formula, space group, system, functional, result
Sn2NiF6, P-3, "sheet, 2 layers", DFT-r2SCAN, ionisation energy 6.90 eV
ordered Hg₀.₅Zn₀.₅S(11-20), "R3m, No. 160", 4.0 Å film, mBEEF, "calculated direct gap E_g,dir 2.274 eV"
RuYSi(100), "P4/nmm, No. 129", 10.4 Å film, DFT-PBEsol, surface energy per unit area 1.89 J m-2
Ge₃N₄, -, "(0001)-cut slab, about 8 Å thick, with Sb for the outermost N", HSEsol, "calculated direct gap E_g,dir 1.330 eV"